Q: What does DFT-HSE06 give for monoclinic CdCuLiSiSe$_2$S$_2$ (C2)?
A: The computed band gap is 2.44 eV.